Simulation summary

| Crystal | Symmetry | System | Method | Remark | Result |
|---|---|---|---|---|---|
| low-density amorphous InGaZnO4 (5.53 g/cm³) | - | O atom (bonded to 1 In and 3 Zn; 3.52 Å from the defect) at an O vacancy holding one H (charge +1; as H on metal; the missing O was bonded to 1 Ga and 2 Zn; nearest metals Zn at 2.1 Å, Ga at 2.2 Å, Zn at 2.5 Å, Zn at 3.3 Å and Ga at 3.8 Å) | HSE06 on r2SCAN geometries | such values missed their lab check; a learned potential made the glass; includes a lasting rearrangement of the glass | ¹⁷O NMR quadrupolar coupling parameter C_Q 1.78 MHz |
| CH3CH(a) → CH3(a) + CH(a) at the Si-terminated Mo5Si3(110) surface | - | - | rev-vdW-DF2 | not checked against measurements | ΔE_rxn (species adsorbed separately) -0.13 eV |
| monoclinic HfO2 | P21/c | interstitial B, in the lowest form on its migration path | GGA-PBEsol | a rival form or path lies close; not checked against measurements | relaxation volume of the defect with charge +3, electron chemical potential at the VBM 4.0 Å³; relaxation volume (charge state +3, electron reservoir at the CBM) 8.4 Å³ |
| α-cristobalite SiO2(101) with 4.9 single silanols per nm² | - | Br atom (bonded to Zr; one of 4 alike) of intact adsorbed ZrBr4, coverage 0.61 per nm² | r2SCAN ΔSCF on r2SCAN+rVV10 geometries | not checked against measurements | E_B(Br 3d5/2) − E_B(Br 3d5/2, Br bonded to Zr in ZrBr4 gas) -1.44 eV; initial-state term of ΔE_B(Br 3d5/2) relative to Br attached to Zr in ZrBr4 gas -0.68 eV; electronic relaxation part of the bromine 3d5/2 XPS shift, referenced to Br attached to Zr in ZrBr4 vapour -0.76 eV |
| the reaction Ti(CH3CH(CH3)O)2* + H* → Ti(CH3CH(CH3)O)* + CH3CH(CH3)OH* on Al-terminated Al3Ti(110) | - | - | optB88-vdW//rev-vdW-DF2 | the same calculation in rev-vdW-DF2 missed its lab check; the saddle is only one stage's, and another may be higher; DFT didn't follow the whole path | activation barrier with respect to the separately adsorbed reactants 2.17 eV |
| amorphous Al2O3 with 7.2 OH per 100 Å² of surface | - | reaction O-H* + AlMe2(OiPr) → O-AlMe(OiPr)* + CH4 (AlMe2(OiPr) = isopropoxodimethylaluminium) at a full inhibitor layer of (dimethylamino)trimethylsilane (bound by SiMe3(NMe2) + H* → SiC3H9* + C2H7N; 2.7 per nm²), less one molecule per cell,, slab cell with a surface area of 1.11 nm² | r2SCAN+rVV10 | one patch of a glass that a learned potential made; the slab has a lower form | Bader charge of the reacting O atom at the transition state -1.57 e; Bader charge of the reacting H atom at the transition state 0.47 e; Bader charge of the reacting Al atom at the transition state 2.49 e; Bader charge of the reacting C atom at the transition state -0.68 e |
| single gas-phase pair of neutral Nb and Mo atoms | - | head-on impact, CM-frame energies, lowest electronic state obtained | scalar-relativistic CCSD(T) | not checked against measurements; less sure, as one determinant describes the pair poorly | r_min at 1 eV 1.603 Å; r_min at 3 eV 1.561 Å; r_min at 10 eV 1.465 Å |
| the gas-phase dissociation FeCp2⁺ → FeCp⁺ + Cp | - | - | ωB97M-V//ωB97X-D3(BJ) | not checked against measurements | E_diss at 0 K 4.31 eV |
| molybdenum cobalt boride Mo2CoB2 | Immm, No. 71 | structure optimized with r2SCAN, axes chosen so that c > b > a | r²SCAN | - | average Fermi velocity 3.84 ×10⁵ m/s |
| amorphous Si3N4 with 4.3 NH2 and 4.3 NH per nm² | - | reaction Ru(tmm)(CO)3 → Ru(tmm)(CO)2* + CO (Ru(tmm)(CO)3 = tricarbonyl(trimethylenemethane)ruthenium) at a full inhibitor layer of benzenethiol (bound by PhSH + NH2* → C6H5S* + NH3; 3.4 per nm²), less one molecule per cell,, 1.16 nm² cell | r2SCAN+rVV10 | not checked against measurements; its edge-sharing tetrahedra may be unusually reactive; one patch of a glass that a learned potential made; the slab has a lower form | adsorbed-product state energy with respect to the isolated reactants 1.00 eV; reaction energy between isolated reactants and isolated products 1.17 eV |
| the reaction CH2CHCHCHO* → CH2CHCHCO* + H* on Ru(0001) | - | - | harmonic transition-state theory on optB88-vdW//rev-vdW-DF2 | the same calculation in rev-vdW-DF2 missed its lab check on barriers | log10(k_f/s⁻¹) at 200 °C 10.8; log10(k_f/s⁻¹) at 300 °C 11.1; log10(k_f/s⁻¹) at 400 °C 11.4; log10 k_b (s⁻¹ per site, unit coverages) at 300 °C 8.0 |
| monocation [Ru(C2H6O7P2)(H2O)4]⁺ in water solution | - | octahedral, doublet, ligand bound by 2 phosphoryl O, protonated at alcohol O and phosphoryl O ×2; ligand, in any protonation state: 1-hydroxyethane-1,1-diphosphonate | ωB97M-V/SMD//B3LYP-D4 with no outer waters | - | IAO charge on Ru 1.39 e; intrinsic atomic orbital charge on the 1-hydroxyethane-1,1-diphosphonate ligand -1.14 e; mean IAO fragment charge per aquo ligand 0.19 e; most positive H atomic charge (IAO) 0.452 e; spin density condensed to the ruthenium atom 0.91 |
| diamond cubic silicon | Fd-3m, No. 227 | Sc_i center, spin state with total moment 2 μB for defect charge +1 and 3 μB for defect charge 0 | r²SCAN | the spin is unsure; such barriers missed their lab check, and real ones can be far lower | Marcus electron-capture barrier, q = +1 0.10 eV; non-radiative hole-capture barrier by Marcus theory, starting from charge state 0 1.69 eV |
| wurtzite AlN | P63mc | B on Al's site, charge +1, spin 1/2, about Cs symmetry, nucleus: N with 1 B at 1.53 Å and 3 Al at 1.96 to 1.98 Å, 3.21 Å from the atom with the most spin, mean of 2 alike | r2SCAN on HSE06 geometries | in a test radical the isotropic part was over 25% off the all-electron value | ¹⁴N Fermi contact hyperfine constant 1.39 MHz; axial part b of the ¹⁴N hyperfine interaction (A∥ = a_iso + 2b) 1.08 MHz |
| polar orthorhombic ZrO2 (space group 29) with cation-site Mn at 9.38% and compensating O vacancies on 4.69% of the O sublattice | - | fully relaxed Zr29Mn3O61 supercell, one special quasi-random structure | r²SCAN | not checked against measurements; a more distorted form of the stress-free polar phase is lower | calculated band-gap energy (counting any defect levels) 1.98 eV |
| gaseous ReMe4 | - | name: tetramethylrhenium | ωB97X-D3(BJ) | - | zero-point vibrational energy (ZPVE) 3.843 eV |
| gaseous GeMe3(acac) | - | name: (acetylacetonato)trimethylgermane | ωB97X-D3(BJ) | - | zero-point vibrational energy (ZPVE) 6.100 eV |
| gaseous PtCl4 | - | name: platinum tetrachloride | r2SCAN-D4//ωB97X-D3(BJ) | not checked against measurements; a ground state's spin is unsure | adiabatic ionization energy (AIE) including structural rearrangement of the cation 10.85 eV |
| perovskite-type SrTiO3 in which cadmium replaces 1 of the strontium atoms in 8 formula units | - | zero-stress equilibrium geometry, C2 symmetry | r2SCAN+rVV10 | not checked against measurements | maximum displacement of oxygen atoms from their ideal sites 0.37 Å |
| the reaction MoOF2* → MoF2* + O* on Mo(321) | - | - | harmonic transition-state theory on rev-vdW-DF2 | this method missed its lab check on barriers | log10(k_f/s⁻¹) at 200 °C 7.2; log10(k_f/s⁻¹) at 300 °C 8.2; log10(k_f/s⁻¹) at 400 °C 8.9; log10 k_b (s⁻¹ per site, unit coverages) at 300 °C 6.2 |
| orthorhombic SiP | Cmc21 | - | RPBE//rev-vdW-DF2 | not checked against measurements | heat of formation at 298 K from solid silicon and black phosphorus, with harmonic phonons -0.179 eV per atom |
| an extra Ba atom in hydrogenated amorphous silicon carbonitride (SiCN:H) with 39% H | - | charge +2, Fermi level at mid-gap, mean over cells' lowest sites | DD-PBE0 on r2SCAN geometries | not checked against measurements; the glass is a bond-switching model; the glass settled further in some cells | solution energy relative to a free Ba atom -2.28 eV |
| Rh (rhodium) | Fm-3m, No. 225 | vacancy-trapped chlorine | RPBE on rescaled r2SCAN geometries | not checked against measurements; the small cell strains the interstitial, raising its energy | log10 of the vacancy concentration per host atom required to trap 50% of the Cl at 100 °C -56.2; log10 of the vacancy concentration per host atom required to trap 50% of the Cl at 400 °C -32.1; log10 of the vacancy concentration per host atom required to trap 50% of the Cl at 800 °C -21.0 |
| L12 VIr3 | - | - | RPBE | not checked against measurements | resistivity–mean free path product, constant-λ approximation 10.7 ×10⁻¹⁶ Ω m² |